Computed values

GGA-PBEsol gives YAu2Ga3 in P6/mmm a formation enthalpy of -0.48 eV per atom.

vdW-DF3-opt2 gives CsLaSTe in R3m, no. 160 a formation enthalpy of -1.76 eV per atom.

r2SCAN+SOC gives BaIr₂B₂ in Fddd, no. 70 a formation enthalpy of -0.59 eV per atom.

HSE06 predicts that AgNiP in P4/nmm, no. 129 has a formation enthalpy of -0.12 eV per atom.

GGA-PBEsol predicts that CoAg₇ in Fmmm, no. 69 has a formation enthalpy of 0.18 eV per atom.

HSE06 gives BaAgCu in P6̄m2, no. 187 a formation enthalpy of -0.15 eV per atom.

HSE06 gives Na₂CuNbS₄ in I4̄2m, no. 121 a formation enthalpy of -0.98 eV per atom.

GGA-PBEsol gives TaMoSi₂P₂ in P4mm, no. 99 a formation enthalpy of -0.58 eV per atom.